DFT results

Within DFT-PBEsol, SnSi3C2Ge2(110) in Fmm2 (thickness t = 7.4 Å) is found to have an electronic density of states near the Fermi level (within about 0.2 eV) of 0.210 states/eV per atom.
BaO3(010) in Aea2 (thickness t = 7.1 Å) was studied in optB88-vdW, where its EA equals 2.38 eV.
Within vdW-DF-C09, rhodium replacing iridium (Rh_Ir) in IrCuLaGe2 in I-4m2 (substitution level 1/5) is found to have an electronic density of states near the Fermi level (within about 0.4 eV) of 0.651 states/eV per atom.
A neutral indium vacancy defect (Va_In) in InV4Nb in F-43m (24-atom simulation cell) was studied in DFT-r2SCAN, where its mean radial shift ⟨Δr⟩ of the defect's first neighbours (negative if inward) equals -0.009 Å and its maximum host-atom displacement equals 0.022 Å.
Within DFT-r2SCAN, CuMgAs(11-20) in P3m1 (thickness t = 8.2 Å) is found to have a γ_surf of 0.65 J/m².
Sc2Ge(101) in P4/nmm (thickness t = 10.6 Å) was studied in DFT-r2SCAN, where its γ_surf equals 1.64 J/m².
Within HSE12s, the (001) surface of BaPtAl2 in Cmcm (11.0 Å film) is found to have a vacuum work function of 3.33 eV.
ordered Ta0.5Nb0.5C in R3m was studied in HISS, where its electronic density of states near the Fermi level (within about 0.4 eV) equals 0.256 states/eV per atom.
Within PET-OMAD-S (machine-learned potential), Pt4RuW5 in P4/mmm is found to have a C44 of 179.7 GPa, a Poisson's ratio (Hill) of 0.293, a longitudinal wave velocity of the polycrystalline aggregate of 5.004 km s⁻¹, a speed of sound (shear waves, polycrystal) of 2.708 km s⁻¹ and a ΘD (elastic) of 365.2 K.
Within DFT-PBEsol, indium replacing zinc (In_Zn) in ZnCu2Au in P4/mmm (substitution level 1/8) is found to have an electronic density of states near the Fermi level (within about 0.4 eV) of 0.307 states/eV per atom.
A (010) slab of Co2Ge3 (roughly 10 angstroms thick) was studied in DFT-r2SCAN, where its electronic density of states near the Fermi level (within about 0.2 eV) equals 0.430 states/eV per atom.
CrAs2 in C2/m was studied in rev-vdW-DF2+SOC, where its electronic density of states near the Fermi level (within about 0.2 eV) equals 0.456 states/eV per atom.
Ni3PtCo2 in C2/m was studied in optPBE-vdW, where its electronic density of states near the Fermi level (within about 0.4 eV) equals 1.256 states/eV per atom, its spin polarization near the Fermi level equals -60.88 % and its largest local magnetic moment (spin contribution) equals 1.787 μB.
Within HISS, a (0001) slab of CuAg4 (around 11 Å thick, {111} surface in the parent cubic setting, substitutional Pd on the outermost Ag sites) is found to have an electronic density of states near the Fermi level (within about 0.2 eV) of 0.352 states/eV per atom.
Within DFT-PBEsol, the (100) surface of Al5As3Sb2 in Imm2 (8.3 Å film) is found to have an EA of 4.25 eV.
Within DFT-HSE06, Pd2CaSiP in I4mm is found to have a theoretical VBM–CBM gap of 0.00 eV.